DFT results

According to LDA (VWN), the Ta-V compound Ta₄V₅ (I4/mmm) has a density of states within about 0.2 eV of the Fermi level of 1.546 states/eV per atom.